r²SCAN run on LuSbTe (space group P4/nmm) finished: E_form = -1.10 eV per atom